According to r²SCAN, cubic palladium germanide PdGe (P2₁3) (at 15 GPa) (remark: without LO-TO splitting) has a highest Γ-point phonon frequency of 217 cm^-1. At the PET-OMAD-S (machine-learned potential) level, monoclinic Ca₂CN₂I₂ (C2/m) (remark: without LO-TO splitting) shows a highest Γ-point phonon frequency of 2015 cm^-1. At the PBEsol level, cubic intermetallic HfTiMoNi (F4̄3m) (remark: without LO-TO splitting) shows a highest Γ-point phonon frequency of 242 cm^-1. According to r²SCAN, orthorhombic In₅N₄As (Imm2) (remark: without LO-TO splitting) has a highest Γ-point phonon frequency of 552 cm^-1. According to PBEsol, tetragonal intermetallic Y₃PdCu₂ (P4/mmm) (remark: without LO-TO splitting) has a highest Γ-point phonon frequency of 169 cm^-1. According to PBEsol, orthorhombic zirconium aluminum silicide ZrAl₂Si (Cmcm) (remark: without LO-TO splitting) has a highest Γ-point phonon frequency of 383 cm^-1. At the HSE06 level, LaIrSiO (P4/nmm) (remark: without LO-TO splitting) shows a highest Γ-point phonon frequency of 687 cm^-1. At the PET-MAD-S 1.6+D3(BJ) (machine-learned potential) level, monoclinic Mg₈SeSTe₆ (Pm) (+1% uniaxial strain along [010]) (remark: without LO-TO splitting) shows a highest Γ-point phonon frequency of 326 cm^-1. At the r²SCAN level, rhombohedral InGa₃P₃As (R3m) (on the lattice of InGa3P3Sb) (remark: without LO-TO splitting) shows a highest Γ-point phonon frequency of 345 cm^-1. According to rev-vdW-DF2, AgBO2 (C2/m) (remark: without LO-TO splitting) has a highest Γ-point phonon frequency of 1207 cm^-1. According to PBEsol, MnPt5 (Cmmm) (+2% biaxial strain in the (010) plane) (remark: without LO-TO splitting) has a highest Γ-point phonon frequency of 216 cm^-1. At the PBEsol level, rhombohedral mercury lead chloride HgPbCl₆ (R3̄) (on the lattice of HgSnCl6) (remark: without LO-TO splitting) shows a highest Γ-point phonon frequency of 263 cm^-1.